SrCaCr2F10 (I4/mmm) by PBE+U => E_f -3.32 eV/atom
HfTaAlC (P-3m1), P-3m1 order with 17% unlike pairs by TPSS => near-Fermi-level density of states (DOS, window half-width ≈ 0.4 eV) 0.309 states/eV per atom
tetragonal Cd2ZnO3 (P4mm, no. 99) by rev-vdW-DF2 => calculated band gap Eg 0.00 eV
cubic Pb2FeTaO6 (Fm-3m, no. 225), +3% uniaxial strain along [111] by r2SCAN0 (remark: not the ground state) => calculated band gap Eg 4.13 eV
Ti2SSe3, nanosheet, +0.75% uniaxial strain in its plane, at right angles to a shortest lattice vector by DFT-LDA => calculated band gap Eg 0.00 eV
triclinic BaGe2O5 (P-1, no. 2) by rigid-ion Morse (force field) => compression modulus 100 GPa
rhombohedral Sn2GeSi (R3m, no. 160), +3.6% biaxial strain in the (0001) plane by PET-OMat-S (machine-learned potential) => volume per atom 30.7 Å^3/atom
rhombohedral Cd3FeCoO6 (R-3c, no. 167) by PBE+U => volume per atom 12.7 Å^3/atom